At the r²SCAN level, vanadium gold silicide (V$_6$AuSi) (Pm$\bar{3}$, cubic) (remark: doubtful: it includes the strain energy of another functional's geometry) shows a formation enthalpy of -0.27 eV atom⁻¹.
According to optB88-vdW, In4 S2 Se1 Te1 (P3m1, trigonal) (remark: doubtful: it includes the strain energy of another functional's geometry) has a formation enthalpy of -0.52 eV atom⁻¹.
According to SevenNet-0+D3(BJ) (machine-learned potential), BaPbTi2O6 (P4mm) has a formation enthalpy of -2.81 eV atom⁻¹.
According to AM05, Ni$_4$GeSi$_3$ (Cmc2$_1$, orthorhombic) has a formation enthalpy of -0.55 eV atom⁻¹.
At the revTPSS level, SnSi$_3$Ge$_4$ (P$\bar{4}$3m, cubic) shows a formation enthalpy of 0.07 eV atom⁻¹.
At the RPBE level, barium zirconium titanium oxide (Ba$_2$ZrTiO$_6$) (P4/mmm, tetragonal) shows a formation enthalpy of -3.15 eV atom⁻¹.
According to PBEsol, tin germanide (Sn$_3$Ge$_7$) (R3m, rhombohedral) has a formation enthalpy of 0.07 eV atom⁻¹.
At the MACE-MPA-0 (machine-learned potential) level, barium aluminum hafnium oxide (BaAl$_2$HfO$_6$) (I$\bar{4}$2m, tetragonal) shows a formation enthalpy of -3.03 eV atom⁻¹.
At the PET-MAD-S 1.6 (machine-learned potential) level, cubic CsPbBr3 (Pm-3m) shows a formation enthalpy of -1.60 eV atom⁻¹.
At the PBE+U level, intermetallic DyGdAl (Pnma, orthorhombic) shows a formation enthalpy of -0.27 eV atom⁻¹.
According to PBE, YSc2Al2P5 (R3m) has a formation enthalpy of -0.99 eV atom⁻¹.
At the SevenNet-0 (machine-learned potential) level, La$_2$Sc$_4$InGaN$_8$ (Cmmm, orthorhombic) shows a formation enthalpy of -1.17 eV atom⁻¹.
According to PBE, Na$_4$AsF (R$\bar{3}$m, rhombohedral) has a formation enthalpy of -1.07 eV atom⁻¹.
At the PBE+U level, intermetallic Eu$_2$Sm$_9$Fe$_4$In$_9$ (Cmmm, orthorhombic) shows a formation enthalpy of -0.26 eV atom⁻¹.
According to SevenNet-l3i5 (machine-learned potential), CsScSeTe (Pmm2) has a formation enthalpy of -1.26 eV atom⁻¹.
According to MACE-MPA-0 (machine-learned potential), Y3AlSi6N8O6 (Cm) has a formation enthalpy of -2.02 eV atom⁻¹.